DFT results

When the etch step (*Si)3SiH + NH3(g) → (*Si)2SiH(NH2) + *SiH (NH3 breaking the Si-Si back bond) on Si(111) with a full layer of H, one on each top Si atom (1.15 nm² surface cell) is calculated with transition-state theory on HSE06-D3(BJ)//r2SCAN+rVV10 (remark: r2SCAN+rVV10 missed its lab check on barriers), the log10 of the rate of crossing the barrier in s⁻¹ (from the gas at 1 Torr, per free site, 25 °C) is -25.4, the log10 of the rate of crossing the barrier in s⁻¹ (from the gas at 1 Torr, per free site, 250 °C) is -13.5, the log10 of the rate of crossing the barrier in s⁻¹ (from the gas at 1 Torr, per free site, 600 °C) is -7.0 and the log10 of the rate constant of crossing the barrier in s⁻¹ (from the adsorbed state, 25 °C) is -18.6.

When CH3C(a) → CH3(a) + C(a), HfN(100), Hf/N termination is calculated with r2SCAN+rVV10//rev-vdW-DF2 (remark: not checked against measurements; the program warned about an electronic state), the reaction energy (each species adsorbed separately) is -0.41 eV.

We ran harmonic transition-state theory on RPBE//rev-vdW-DF2 on the elementary step MoO(OH)Br2* + H* → MoOBr2* + H2O* on Mo(111) (remark: the barrier may be far too high, as the path may not begin at the reactant's lowest pose; only an estimate, as no saddle converged; further bonds break past the saddle) and found that its log10 of the forward rate constant in s⁻¹ (200 °C, per site at unit coverages) is 2.4, its log10 of the forward rate constant in s⁻¹ (300 °C, per site at unit coverages) is 4.4, its log10 of the forward rate constant in s⁻¹ (400 °C, per site at unit coverages) is 5.9 and its log10 of the backward rate constant in s⁻¹ (300 °C, per site at unit coverages) is 7.5.

We ran DFT-r2SCAN on an In atom (bonded to 5 O; to 6 O without the defect; 2.29 Å from the defect) at an O vacancy holding two H (charge +2; as one H on metal and a hydroxyl; the missing O was bonded to 2 In and 1 Zn; nearest metals Zn at 1.9 Å, In at 2.0 Å, In at 2.3 Å, In at 3.2 Å and In at 3.4 Å) in amorphous In-Zn oxide (In:Zn = 1:1) (remark: such values missed their lab check, which had only other elements; a learned potential made the glass; the sign means little, as η is near 1) and found that its quadrupole coupling C_Q of ¹¹⁵In is -277 MHz and its field-gradient asymmetry η is 0.93.

We ran optB88-vdW//rev-vdW-DF2 on the surface reaction H2O* + F* → HF* + OH* on the Al-terminated (001) surface of θ-CuAl2 (remark: not checked against measurements) and found that its reaction energy (each species adsorbed separately) is 0.70 eV.

When Pt on Zn's site in wurtzite ZnO (P63mc) (charge +1, spin 1/2, about Cs symmetry, nucleus: Pt with 5 O at 2.03 to 2.21 Å, part of the defect and with the most spin) is calculated with r2SCAN on HSE06 geometries (remark: transition-metal guests' couplings missed their lab check; the orbital term is left out, and may be large; in a test radical the isotropic part was over 25% off the all-electron value), the axial ¹⁹⁵Pt hyperfine coupling b (A∥ = a + 2b) is 197 MHz.

We ran LAK ΔSCF on r2SCAN geometries on a Zn atom (neighbours O at 1.92, 1.94, 1.97 and 2.01 Å; nearest metal Zn at 2.72 Å) in non-crystalline InGaZnO4 (defect-free quenched configuration #3) (remark: not checked against measurements; a learned potential made the glass) and found that its core-level Zn 2p binding-energy shift (relative to its element's mean in the defect-free film) is 0.21 eV.

When a vacancy of C next to a vacancy of C in 4H-SiC (P63mc) (on the quasi-cubic site of C and the quasi-cubic site of C, net spin 1 μB at charge +1 and 0 μB at charge 0) is calculated with DD-r2SCAN, the transition level above valence band (+1/0) is 1.85 eV and the transition level below conduction band (+1/0) is 1.66 eV.

When the reaction [C4H7O]* + Ru(tmm)(CO)3 → [C4H7O]Ru(tmm)(CO)2* + CO (Ru(tmm)(CO)3 = tricarbonyl(trimethylenemethane)ruthenium) at a full inhibitor layer of butanal (bound by butanal → C4H7O* + ½ H2; 5.6 per nm²) on TiN(100) (clean surface) (1.78 nm² supercell) is calculated with r2SCAN+rVV10 (remark: an unconfirmed saddle), the reacting Ru-O distance at the transition state is 2.63 Å and the reacting Ru-C distance at the transition state is 2.58 Å.

When a stack of amorphous Al2O3 between Mo(110) electrodes with 6.2 more O per nm² (interface 1) is calculated with DFT-r2SCAN (remark: one small model of the interface; the same calculation in HSE06 failed its lab check on electron barriers), the hole barrier from the Fermi level to the oxide's VBM is 2.92 eV.

We ran DFT (LDA) on Mn-substituted polar orthorhombic ZrO2 with Mn on 9.38% of cation sites and 4.69% of the O sites vacant to compensate it (fully relaxed Zr29Mn3O61 supercell, one special quasi-random structure) (remark: a more distorted form of the stress-free polar phase is lower) and found that its mean static permittivity (at fixed strain) is 28.6, its static permittivity along the long axis a (at fixed strain) is 22.5, its static permittivity along b (at fixed strain) is 26.8 and its static permittivity along the polar axis c (at fixed strain) is 36.3.

We ran transition-state theory on HSE06//r2SCAN+rVV10 with r2SCAN+rVV10's prefactor on a single In adatom on clean InAs(110) (remark: the same calculation in r2SCAN+rVV10 missed its lab check on barriers) and found that its rate per path of hopping in the second easiest direction (25 °C) is 46000 s⁻¹, its rate per path of hopping in the second easiest direction (100 °C) is 1.5e+06 s⁻¹, its rate per path of hopping in the second easiest direction (250 °C) is 8e+07 s⁻¹ and its rate per path of hopping in the second easiest direction (400 °C) is 7.2e+08 s⁻¹.

When gaseous BiI3⁻ (doublet, anion of: bismuth triiodide) is calculated with ωB97X-D3(BJ), the harmonic wavenumber (mode 1 of 6 in ascending order) is 17 cm-1, the harmonic wavenumber (mode 2 of 6 in ascending order) is 21 cm-1, the harmonic wavenumber (mode 3 of 6 in ascending order) is 42 cm-1, the harmonic wavenumber (mode 4 of 6 in ascending order) is 120 cm-1, the harmonic wavenumber (mode 5 of 6 in ascending order) is 129 cm-1 and the harmonic wavenumber (mode 6 of 6 in ascending order) is 178 cm-1.

When the gas-phase dissociation SiCl2(NMe3) → SiCl(NMe3) + Cl is calculated with PBE0-D3(BJ)//ωB97X-D3(BJ) (remark: not checked against measurements), the bond dissociation energy at 0 K is 4.37 eV.

We ran r2SCAN+rVV10 on MoCl5 adsorbed on amorphous Si3N4 surface with 4.3 NH2 nm⁻² and 4.3 NH nm⁻² (1.16 nm² supercell) (remark: includes a surface proton's move; one patch of a glass that a learned potential made; the slab has a lower form) and found that its shortest distance from the molecule's Mo to the surface's N is 1.88 Å, its shortest distance from the molecule's Cl to the surface's H is 2.08 Å, its elongation of the molecule's most stretched Mo-Cl bond on adsorption is 10 % and its net Bader charge of the adsorbed molecule is -0.68 e.

We ran r2SCAN+rVV10 on AlCl3 adsorbed on amorphous SiO2 with 4.1 OH per 100 Å² of surface (1.45 nm² supercell) (remark: one patch of a glass that a learned potential made; the reference surface relaxed to a lower form; the slab has a lower form) and found that its change in the cell's dipole moment on adsorption (positive if its positive end points outward) is -0.60 e Å, its zero-point correction to the adsorption energy is 0.02 eV and its harmonic entropy of adsorption (250 °C, 1 bar) is -174 J/(mol K).

When an O atom (bonded to 2 In and 1 Ga; 3.56 Å from the defect) at an O vacancy holding one H (charge +1; as H on metal; the missing O was bonded to 4 In; nearest metals In at 2.1 Å, In at 2.2 Å, In at 2.3 Å, In at 3.0 Å and Ga at 3.3 Å) in amorphous In-Ga oxide (In:Ga = 3:1) is calculated with DFT-r2SCAN (remark: not checked against measurements; a learned potential made the glass; without the cell's charged background, about 0.2 eV higher per unit of positive charge; with the core hole its sign may differ), the initial-state O 1s binding-energy shift (relative to its element's mean in the defect-free film) is -0.07 eV and the initial-state O 1s binding-energy shift (relative to the same atom without the defect) is 0.22 eV.

When Rh in place of one Si atom 3.1 Å below the Si-terminated C54-TiSi2(111) surface (axes a < b < c) is calculated with rev-vdW-DF2 (remark: this method missed its lab check on pure metals; the clean surface is partly reconstructed), the substitution energy (Rh taken from solid Rh, Si returned to solid Si) is 0.23 eV and the segregation energy (from the like site 4.4 Å deep, negative if this site is favored) is -0.29 eV.

We ran r2SCAN + Boltzmann transport with a constant mean free path on delta-YH2 (Fm-3m) (r2SCAN-optimized geometry) (remark: this method missed its lab check) and found that its apparent carrier density from the size of the mean Hall coefficient at 295 K is 48.6 ×10²² cm⁻³ and its Hall mobility at 295 K per nm of mean free path is 0.0852 cm²/(V s).

We ran HSE06 on r2SCAN geometries on an In atom (bonded to 6 O; to 5 O without the defect; 2.64 Å from the defect) at an O vacancy holding one H (charge +1; as H on metal; the missing O was bonded to 3 In and 1 Ga; nearest metals In at 1.9 Å, In at 2.5 Å, In at 2.6 Å, Ga at 2.7 Å and Zn at 3.0 Å) in amorphous In-Ga-Zn oxide (In:Ga:Zn = 1:2:1) (remark: such values missed their lab check, which had only other elements; a learned potential made the glass; includes a lasting rearrangement of the glass; the sign means little, as η is near 1) and found that its quadrupole coupling C_Q of ¹¹⁵In is -204 MHz.

We ran DFT-HSE06 on an O atom (bonded to 2 Si at 1.61 to 1.62 Å with an angle of 144°; 4.7 Å from the defect's centre; 3.2 Å into the amorphous SiO2 from the interface at the Si face (0001) of 4H-SiC) at an O vacancy (charge 0; 5.4 Å into the amorphous SiO2 from the interface at the Si face (0001) of 4H-SiC) in a stack of nitrided 4H-SiC/SiO2 stack with (0001) and (000-1) interfaces (remark: one small model of the interface) and found that its intrinsic-atomic-orbital (IAO) charge of O (ground state) is -0.89 e.

We ran ωB97M-V//ωB97X-D3(BJ) on the gas-phase silylation Ti(N(CH3)2)2Cl2 + SiH4 → Ti(N(CH3)2)(SiH3)Cl2 + HN(CH3)2 (remark: not checked against measurements) and found that its activation enthalpy at 298 K (from separated reactants, singlet path) is 149.9 kJ/mol.

We ran PBEsol ΔSCF on r2SCAN+rVV10 geometries on an N atom (bonded to 2 C and Ti, and to Ru of the surface; one of 2 alike) of intact adsorbed Ti(NMe2)4 on bare RuAl(110) (coverage 1.00 per nm²) (remark: its lab check passed, but had no case like this) and found that its core-level N 1s binding energy (from the Fermi level, calibrated to one measured line) is 398.71 eV.

When the gas-phase reaction HfCp2Cl2 + SiH(NH2)3 → HfHCp2Cl + SiCl(NH2)3 (second reactant: a molecular model of a hydride on nitride; surface modeled: silicon nitride) is calculated with transition-state theory with Eckart tunneling on ωB97M-V//ωB97X-D3(BJ) (remark: not checked against measurements), the log10 of the reaction probability per collision (100 °C, high-pressure limit) is -18.2, the log10 of the reaction probability per collision (200 °C, high-pressure limit) is -15.9, the log10 of the reaction probability per collision (300 °C, high-pressure limit) is -14.3 and the log10 of the reaction probability per collision (400 °C, high-pressure limit) is -13.2.

When a Hf monovacancy in zircon-type HfSiO4 (charge +1, spin 1/2, about C1 symmetry, nucleus: O with 1 Si at 1.60 Å and 2 Hf at 2.14 to 2.29 Å, 2.76 Å from the atom with the most spin) is calculated with PBEsol on HSE06 geometries (remark: the state is in doubt), the isotropic ¹⁷O hyperfine coupling a is -1.28 MHz, the axial ¹⁷O hyperfine coupling b (A∥ = a + 2b) is -7.51 MHz, the quadrupole coupling eQVzz/h of ¹⁷O is -2.22 MHz and the net spin on the atom (in its Voronoi cell) is 0.045 electrons.

We ran r2SCAN + defect scattering theory on interstitial Ru in cubic CoSi2 (Fm-3m) (remark: not checked against measurements) and found that its residual resistivity in the dilute limit is 9.30 μΩ cm per at.%.

We ran r2SCAN+rVV10 on Ti(NMe2)4 adsorbed on bare β-Ga2O3(010) (molecular adsorption, coverage 0.73 nm⁻²) (remark: partly dissociated, with a bond stretched by over 18%; the surface is metastable, as it has a lower form; a bond of the surface opens) and found that its deformation energy of the surface is 2.16 eV, its deformation energy of the adsorbate is 3.61 eV, its interaction energy of the deformed adsorbate and surface is -10.68 eV and its nonlocal dispersion term of the adsorption energy is -0.96 eV.

We ran DFT-r2SCAN on substitutional Be on the Ga site in GaN (net magnetization 1 μB (q = 0), 0 μB (q = -1)) (remark: one charge would lose its carrier to a band; this level is far from its measurements; such values missed their lab check) and found that its effective phonon energy (charge 0, along the 0/-1 configuration coordinate) is 23 meV, its relaxation energy (charge -1, from the geometry of charge 0) is 0.97 eV, its Huang Rhys factor (charge -1, from the geometry of charge 0) is 18, its effective phonon energy (charge -1, along the 0/-1 configuration coordinate) is 51 meV and its emission width at 0 K (electron capture at charge 0) is 0.49 eV.

We ran HISS + transition-state theory with r2SCAN prefactors on interstitial H in amorphous In-Sn-Zn oxide (In:Sn:Zn = 3:1:2) (145-atom sample no. 1) (remark: a learned potential made the glass; the activation energy is too high, to judge by measurements) and found that its activation energy of the defect's diffusivity (charge +1, 100 to 400 °C) is 1.14 eV and its log10 of the diffusivity's Arrhenius prefactor in cm²/s (charge +1, 100 to 400 °C) is -2.2.

We ran optB88-vdW//rev-vdW-DF2 on adsorbed POF3 on Co(0001) (remark: the same calculation in rev-vdW-DF2 missed its lab check on binding energies; some starts fell apart, so it may be short-lived) and found that its harmonic free energy of adsorption at 10 Pa (200 °C) is 0.74 eV, its harmonic free energy of adsorption at 10 Pa (300 °C) is 0.97 eV and its harmonic free energy of adsorption at 10 Pa (400 °C) is 1.19 eV.

When the reaction SiH2(g) + H* → SiH3* (insertion in a surface bond) at a surface Sn atom next to Ge on H-covered Ge(001)-2×1 (2.56 nm² surface cell) is calculated with r2SCAN+rVV10 (remark: not checked against measurements; a structure isn't fully relaxed), the reaction energy (from the separated reactants to the product) is -3.15 eV.

When the gas-phase reaction GeH3(NHtBu) → GeH3(NH2) + Me2C=CH2 is calculated with ωB97M-V//PBE0-D3(BJ) (remark: not checked against measurements), the activation enthalpy at 298 K (one step) is 281.6 kJ/mol, the Gibbs energy of activation at 298 K and 1 bar (one step) is 281 kJ/mol, the Gibbs energy of activation at 500 K and 1 bar (one step) is 281 kJ/mol and the Gibbs energy of activation at 700 K and 1 bar (one step) is 281 kJ/mol.